| compound | space group | theory | enthalpy of formation [eV per atom] | experiment |
|---|---|---|---|---|
| sodium niobate | P4mm | MACE-MPA-0 (machine-learned potential) | -2.6 | NaNbO3 (Pbcm): formation enthalpy -1315.9 kJ/mol (298 K) |
| SnHgZn<sub>3</sub>S<sub>3</sub>Te<sub>2</sub> | Cm | r2SCAN+rVV10 | -0.5 | - |